Simulation summary

Task: estimate the PBEsol + defect scattering theory result for O at an interstitial site next to a vacant Al site in Al3Ir in #194 (Al vacancy on the 4f site) (remark: not checked against measurements; the lattice has imaginary phonons in one or more functionals; may not be converged with the cell's size; a host atom left its site as it relaxed).
Answer: Tr(Δρ0)/(3c) (c → 0) 54.5 μΩ cm per at.%